r2SCAN+rVV10 predicts that FeCsTe$_2$ (space group I4/mcm) has a volume of 35 Å³/atom.
GGA-PBEsol gives PdMgTe (space group F$\bar{4}$3m) a magnetic moment per atom of 0.0 μ_B/atom.
r2SCAN+U+rVV10 gives CuPd(NO3)4 (space group P21) (remark: the magnetic order is undecided) a maximum on-site magnetic moment of 0.71 μ_B, a volume magnetization μ$_{0M}$ of 0.05 T and an energy of the lowest non-ferromagnetic order relative to the ferromagnetic state of 0.0 meV per magnetic atom.
r2SCAN+rVV10 predicts that chromium silicon telluride (CrSiTe$_3$) (space group R$\bar{3}$) has an E$_{form}$ of -0.3 eV/atom.
r²SCAN predicts that Mo$_6$N$_7$(100) (space group Fm$\bar{3}$m) has a surface formation energy of 1.8 J/m^2.
r²SCAN gives LiTa5O13 (space group Pmc21) a magnetic moment per atom of 0.0 μ_B/atom.
G₀W₀@r2SCAN (with r2SCAN's spin-orbit coupling added) predicts that GeSbO$_7$As (space group P2$_1$) has a calculated minimum direct band gap (G0W0+SOC) of 5.31 eV and a calculated minimum direct gap minus fundamental gap from G0W0 with spin-orbit coupling of 0.08 eV.
r²SCAN predicts that YWC2 (space group Pnma) has a modulus of rigidity of 122 GPa and a modulus of elasticity of 307 GPa.
r2SCAN, against HSE06's band edges predicts that Rb on Sr's site in rock-salt SrTe (space group Fm-3m) has an acceptor level above the VBM of 0.12 eV and a deepest defect level measured from the nearest band edge of 0.12 eV.
r2SCAN+rVV10 predicts that SiTe$_4$O$_4$F$_{20}$(321) (space group I$\bar{4}$) has a surface formation energy of 0.1 J/m^2.
r2SCAN+rVV10 predicts that SnThBaO (space group P4/nmm) has a magnetic moment per atom of 0.0 μ_B/atom.
r2SCAN+rVV10 predicts that tetragonal CdPbI4 (space group I4_1/a) has a volume of 39 Å³/atom.